crystal & symmetry & system & method & calculated lowest direct band-gap energy E$_{dir}$ [eV] \\
\hline
Pb2ZrTiO6 & R3m & - & r²SCAN0 & 5.362 \\
ScCu2InO4 & P-3m1 & +1.5% biaxial strain in the (0001) plane & HSE06 & 2.993 \\